Calculated properties

Within rVV10, NbTaSSe₃ (space group P3m1, trigonal) is found to have a c33 of 53.66 GPa, a c44 of 5.40 GPa and a ν_VRH of 0.311.

YPd₃P (yttrium palladium phosphide) (space group I4mm, tetragonal) was studied in DFT-PBEsol, where its c33 equals 240.3 GPa, its c44 equals 53.81 GPa, its direction-averaged ωp equals 3.998 eV, its intraband plasma energy for polarisation parallel to the basal plane equals 3.943 eV, its ħω_p,c equals 4.105 eV and its direction-averaged resistivity scaling figure of merit (ρ0λ) equals 13.95 10⁻¹⁶ Ω m².

CuNiSi₄ (copper nickel silicide) (space group R3̄m, rhombohedral) was studied in DFT-PBEsol, where its c33 equals 161.3 GPa, its c44 equals 17.16 GPa, its ν_VRH equals 0.420, its vL (polycrystal) equals 5.992 km/s, its polycrystalline transverse sound velocity equals 2.221 km/s and its ΘD (elastic) equals 312.8 K.

MgZnIn₄O₈ (magnesium zinc indium oxide) (space group R3m, rhombohedral) was studied in DFT-PBEsol, where its c33 equals 219.5 GPa, its c44 equals 49.64 GPa, its ν_VRH equals 0.332, its vL (polycrystal) equals 5.934 km/s, its polycrystalline transverse sound velocity equals 2.978 km/s and its ΘD (elastic) equals 427.2 K.

Within DFT-PBEsol, BaYNi₂Si₂ (barium yttrium nickel silicide) (space group P4mm, tetragonal) is found to have a c33 of 36.67 GPa, a c44 of 26.13 GPa, a direction-averaged ωp of 3.018 eV, an intraband plasma energy for polarisation parallel to the basal plane of 3.567 eV, a ħω_p,c of 1.371 eV and a direction-averaged resistivity scaling figure of merit (ρ0λ) of 20.55 10⁻¹⁶ Ω m².

Within DFT-PBEsol, SrMnIrP₂ (strontium manganese iridium phosphide) (space group I4̄m2, tetragonal) is found to have a c33 of 85.39 GPa, a c44 of 45.01 GPa, a ν_VRH of 0.253, a vL (polycrystal) of 4.701 km/s, a polycrystalline transverse sound velocity of 2.704 km/s and a ΘD (elastic) of 346.2 K.

Within DFT-PBEsol, AlRbC₂O₆ (space group R3̄, rhombohedral) is found to have a c33 of 63.93 GPa, a c44 of 18.88 GPa, a ν_VRH of 0.270, a vL (polycrystal) of 5.897 km/s, a polycrystalline transverse sound velocity of 3.313 km/s and a ΘD (elastic) of 477.4 K.

Within DFT-PBEsol, the Y-Sc-Cu-Ga compound YScCu₂Ga₂ (space group P3̄m1, trigonal) is found to have a c33 of 145.5 GPa, a c44 of 52.43 GPa, a ν_VRH of 0.239, a vL (polycrystal) of 5.301 km/s, a polycrystalline transverse sound velocity of 3.103 km/s and a ΘD (elastic) of 395.8 K.

Hf₂PSe₂ (space group R3̄m, rhombohedral) was studied in BEEF-vdW, where its c33 equals 21.48 GPa, its c44 equals 5.23 GPa and its ν_VRH equals 0.236.

Within DFT-PBEsol, ZrHfCN (space group I4₁md, tetragonal) is found to have a c33 of 549.2 GPa, a c44 of 171.3 GPa, a ν_VRH of 0.202, a vL (polycrystal) of 7.130 km/s, a polycrystalline transverse sound velocity of 4.359 km/s and a ΘD (elastic) of 625.0 K.

YNiSi (yttrium nickel silicide) (space group P4/nmm, tetragonal) was studied in DFT-HSE06, where its c33 equals 150.9 GPa, its c44 equals 54.27 GPa, its ν_VRH equals 0.267, its vL (polycrystal) equals 5.695 km/s, its polycrystalline transverse sound velocity equals 3.213 km/s and its ΘD (elastic) equals 408.5 K.

HfBaAs₂O₈ (space group P3̄, trigonal) was studied in DFT-PBEsol, where its c33 equals 72.86 GPa, its c44 equals 36.43 GPa, its ν_VRH equals 0.170, its vL (polycrystal) equals 3.654 km/s, its polycrystalline transverse sound velocity equals 2.305 km/s and its ΘD (elastic) equals 303.2 K.

Within DFT-r2SCAN, NbS (space group P-6m2) is found to have a c33 of 385.0 GPa, a c44 of 118.8 GPa, a ν_VRH of 0.262, a vL (polycrystal) of 7.053 km/s, a polycrystalline transverse sound velocity of 4.005 km/s and a ΘD (elastic) of 530.5 K.

the Ag-La-Zn compound Ag₂LaZn₃ (space group P6/mmm, hexagonal) was studied in DFT-PBEsol, where its c33 equals 165.5 GPa, its c44 equals 37.80 GPa, its direction-averaged ωp equals 4.945 eV, its intraband plasma energy for polarisation parallel to the basal plane equals 4.792 eV, its ħω_p,c equals 5.237 eV and its direction-averaged resistivity scaling figure of merit (ρ0λ) equals 13.04 10⁻¹⁶ Ω m².

the Ta-Cu-Al compound TaCu₂Al₃ (space group P4/mmm, tetragonal) was studied in DFT-PBEsol, where its c33 equals 169.2 GPa, its c44 equals 90.46 GPa, its direction-averaged ωp equals 5.132 eV, its intraband plasma energy for polarisation parallel to the basal plane equals 5.246 eV, its ħω_p,c equals 4.896 eV and its direction-averaged resistivity scaling figure of merit (ρ0λ) equals 12.11 10⁻¹⁶ Ω m².

MnZn₃Te₄ (manganese zinc telluride) (space group P4̄2m, tetragonal) was studied in DFT-PBEsol, where its c33 equals 64.69 GPa, its c44 equals 25.74 GPa, its largest atomic spin magnetic moment equals 4.199 Bohr magnetons, its ν_VRH equals 0.321, its vL (polycrystal) equals 3.647 km/s and its polycrystalline transverse sound velocity equals 1.871 km/s.

RbKAg2Se2 (space group P4mm) was studied in DFT-PBEsol, where its c33 equals 36.75 GPa, its c44 equals 10.80 GPa, its ν_VRH equals 0.291, its vL (polycrystal) equals 2.924 km/s, its polycrystalline transverse sound velocity equals 1.588 km/s and its ΘD (elastic) equals 177.5 K.

Within DFT (LDA), Ge₄PbC₃ (space group P3m1, trigonal) is found to have a c33 of 291.2 GPa, a c44 of 56.28 GPa, a ν_VRH of 0.263, a vL (polycrystal) of 5.229 km/s, a polycrystalline transverse sound velocity of 2.964 km/s and a ΘD (elastic) of 394.6 K.

Ag₂ZrCl₆ (silver zirconium chloride) (space group R3̄, rhombohedral) was studied in DFT (LDA), where its c33 equals 44.78 GPa, its c44 equals 7.85 GPa, its ν_VRH equals 0.367, its vL (polycrystal) equals 3.058 km/s, its polycrystalline transverse sound velocity equals 1.403 km/s and its ΘD (elastic) equals 167.0 K.

Within DFT-HSE06, NiGaLa₂B₂N₂ (space group P4̄m2, tetragonal) is found to have a c33 of 287.1 GPa, a c44 of 80.87 GPa, a ν_VRH of 0.263, a vL (polycrystal) of 6.120 km/s, a polycrystalline transverse sound velocity of 3.471 km/s and a ΘD (elastic) of 481.9 K.

the Sc-Pt-Zn compound ScPt₂Zn₃ (space group P6/mmm, hexagonal) was studied in HISS, where its c33 equals 296.6 GPa, its c44 equals 44.63 GPa, its ν_VRH equals 0.343, its vL (polycrystal) equals 4.430 km/s, its polycrystalline transverse sound velocity equals 2.166 km/s and its ΘD (elastic) equals 286.2 K.

SrRuCoAs₂ (strontium ruthenium cobalt arsenide) (space group I4̄m2, tetragonal) was studied in DFT-HSE06, where its c33 equals 96.01 GPa, its c44 equals 34.72 GPa, its ν_VRH equals 0.267, its vL (polycrystal) equals 4.650 km/s, its polycrystalline transverse sound velocity equals 2.622 km/s and its ΘD (elastic) equals 326.9 K.

SrCsH₂F (space group P4/mmm, tetragonal) was studied in SOGGA, where its c33 equals 98.07 GPa, its c44 equals 14.21 GPa, its ν_VRH equals 0.230, its vL (polycrystal) equals 3.691 km/s, its polycrystalline transverse sound velocity equals 2.187 km/s and its ΘD (elastic) equals 258.4 K.

Within DFT-PBEsol, Sr₂Ni₂GaGe (strontium nickel gallium germanide) (space group P4mm, tetragonal) is found to have a c33 of 33.37 GPa, a c44 of 14.94 GPa, a ν_VRH of 0.277, a vL (polycrystal) of 3.358 km/s, a polycrystalline transverse sound velocity of 1.865 km/s and a ΘD (elastic) of 221.3 K.

LaTi2TaO8 (space group I-4m2) was studied in DFT-PBEsol, where its c33 equals 385.1 GPa, its c44 equals 34.57 GPa, its ν_VRH equals 0.364, its vL (polycrystal) equals 6.653 km/s, its polycrystalline transverse sound velocity equals 3.079 km/s and its ΘD (elastic) equals 439.2 K.

Within DFT-PBEsol, TaAs₂ (tantalum diarsenide) (space group P6₄22, hexagonal) is found to have a c33 of 198.0 GPa, a c44 of 35.26 GPa, a ν_VRH of 0.342, a vL (polycrystal) of 4.582 km/s, a polycrystalline transverse sound velocity of 2.245 km/s and a ΘD (elastic) of 295.6 K.

K₂Rb₂OBr₂ (space group I4/mmm, tetragonal) was studied in DFT-PBEsol, where its c33 equals 31.35 GPa, its c44 equals 4.56 GPa, its ν_VRH equals 0.284, its vL (polycrystal) equals 2.977 km/s, its polycrystalline transverse sound velocity equals 1.636 km/s and its ΘD (elastic) equals 170.0 K.

In₄P₃As (space group P3m1, trigonal) was studied in DFT-PBEsol, where its c33 equals 123.6 GPa, its c44 equals 24.81 GPa, its ν_VRH equals 0.295, its Vickers hardness (empirical model) equals 4.544 GPa, its vL (polycrystal) equals 4.552 km/s and its polycrystalline transverse sound velocity equals 2.454 km/s.

Within DFT-PBEsol, LuCuGe (lutetium copper germanide) (space group P6₃mc, hexagonal) is found to have a c33 of 148.1 GPa, a c44 of 85.02 GPa, a ν_VRH of 0.229, a vL (polycrystal) of 4.491 km/s, a polycrystalline transverse sound velocity of 2.662 km/s and a ΘD (elastic) of 340.0 K.

Li2Be2PBi (space group P4mm) was studied in DFT-PBEsol, where its c33 equals 83.55 GPa, its c44 equals 29.59 GPa, its ν_VRH equals 0.346, its vL (polycrystal) equals 3.920 km/s, its polycrystalline transverse sound velocity equals 1.904 km/s and its ΘD (elastic) equals 254.2 K.

Ti₄ZrV₃C₄ (titanium zirconium vanadium carbide) (space group R3m, rhombohedral) was studied in DFT-PBEsol, where its c33 equals 320.1 GPa, its c44 equals 59.27 GPa, its ν_VRH equals 0.365, its vL (polycrystal) equals 6.424 km/s, its polycrystalline transverse sound velocity equals 2.960 km/s and its ΘD (elastic) equals 427.4 K.

Rb₃O₄F (space group I4/mmm, tetragonal) was studied in DFT-HSE06, where its c33 equals 45.24 GPa, its c44 equals 5.16 GPa, its ν_VRH equals 0.300, its vL (polycrystal) equals 3.214 km/s, its polycrystalline transverse sound velocity equals 1.717 km/s and its ΘD (elastic) equals 207.9 K.